Simulation summary

formula & space group & case & theory & remark & result \\
\hline
PtSe$_3$TeV & Pm, no. 6 & atomically thin sheet, 1 layer & r2SCAN+D3(BJ) & doubtful & work function Φ 5.27 eV \\
Ag$_2$BaCaF$_2$Te$_2$ & P4mm, no. 99 & - & r2SCAN & - & calculated energy band gap 1.82 eV \\
AlNiSc$_2$ & - & slab cut parallel to the (110) plane, about 9 Å thick, with In for the outermost Al & LDA & - & work function Φ 3.57 eV \\
YTiO3 & R3c & - & HSE06 & - & ΔH$_f$ -3.39 eV/atom \\
Pt$_2$SSe$_7$Ti$_2$ & P3m1, no. 156 & point defect Te$_\text{Se}$ (site 6 of 7), 1 in 21 & r2SCAN+SOC & - & electronic density of states near the Fermi level (within about 0.4 eV) 0.308 states/eV per atom \\
NaO$_6$RuSr$_2$ & P2$_1$/c, no. 14 & neutral point defect Na$_\text{Sr}$, 40-atom cell & r2SCAN+rVV10 & - & net spin magnetic moment per cell 3 Bohr magnetons; maximum local spin moment 0.513 Bohr magnetons \\
CrIr$_7$ & Fm-3m, no. 225 & point defect Au$_\text{Ir}$ (next to 12 Ir), 1 in 28 & OFR2 & - & electronic density of states near the Fermi level (within about 0.4 eV) 0.821 states/eV per atom; spin polarization P close to the Fermi level 15.48 %; maximum local spin moment 2.336 Bohr magnetons \\
BaAu3Ge & I4mm & (100) surface, 11.9 Å film & AM05 & doubtful: it includes the strain energy of another functional's geometry & specific surface energy 0.90 J/m² \\
Li2Ta3N5 & C2/m & (100) surface, 9.7 Å film & PBEsol & - & work function Φ 3.23 eV \\
Y8GeAs4S3 & R-3m & neutral S vacancy, 32-atom cell & LDA & - & electronic density of states near the Fermi level (within about 0.4 eV) 0.293 states/eV per atom \\
Cd$_2$SeTe & Cm, no. 8 & - & r2SCAN+D3(BJ) & - & calculated widest gap in the density of states around E$_F$ 0.793 eV; calculated energy gap between occupied and unoccupied states 0.793 eV \\
Cs2Cu2SSe & Amm2 & neutral Cu-on-S antisite, 36-atom cell & MS-B86bl & doubtful & calculated widest gap in the density of states around E$_F$ 0.742 eV \\
zinc-blende magnesium selenide & - & point defect Ag$_\text{Mg}$, 1 in 27 & MS-B86bl & doubtful: it includes the strain energy of another functional's geometry & substitutional energy 3.58 eV \\
AuCa$_2$Cu & P4/mmm, no. 123 & neutral point defect V$_\text{Au}$, 32-atom cell & PBEsol & - & electronic density of states near the Fermi level (within about 0.4 eV) 0.646 states/eV per atom \\
AuCu2SiS4 & I-42m & neutral Si vacancy, 32-atom cell & HSE06 & doubtful: the average over energy may be far from the value at the Fermi level itself, and can even change the other way & electronic density of states near the Fermi level (within about 0.4 eV) 0.440 states/eV per atom \\
CoGe$_2$Sr(11-20) & R-3m, no. 166 & 6.0 Å film & vdW-DF-cx & - & work function Φ 3.20 eV \\
AgAl$_6$Co$_6$Cu$_2$ & Fmmm, no. 69 & - & PBEsol & - & density 6.772 g/cm³; average nearest-neighbour interatomic distance 2.463 Å; unit cell dimension a 3.970 Å; lattice parameter b 11.92 Å; length of lattice vector c 15.56 Å; average distance from Cu to its 14 nearest neighbors 2.771 Å \\
germanium monosulfide & Amm2, no. 38 & neutral point defect H$_\text{i}$, 24-atom cell & HSE06 & - & electronic density of states near the Fermi level (within about 0.4 eV) 0.128 states/eV per atom \\
ClF$_4$K$_5$ & R-3m, no. 166 & neutral point defect V$_\text{K}$ (site 2 of 3), 40-atom cell & r2SCAN+rVV10 & - & net spin magnetic moment per cell 1 Bohr magnetons; maximum local spin moment 0.283 Bohr magnetons \\
Li$_2$RaSe$_4$Sn & I-42m, no. 121 & - & HSE06 & - & calculated energy band gap 2.75 eV \\
HfO$_4$Sn & Pnc2, no. 30 & - & MACE-MPA-0 (machine-learned potential) & - & ΔH$_f$ -2.73 eV/atom \\
Ag$_7$AlAu$_3$ & P3, no. 143 & neutral point defect V$_\text{Ag}$ (next to 9 Ag and 3 Au), 33-atom cell, from the pure elements & PBEsol & - & formation energy 0.78 eV \\
BiCsMg & P4/nmm, no. 129 & - & PBEsol & - & volume per atom 37.4 Å³/atom \\
Co$_2$Ge$_2$Zr(100) & I4/mmm, no. 139 & 3.8 Å film & r2SCAN & - & specific surface energy 1.96 J/m² \\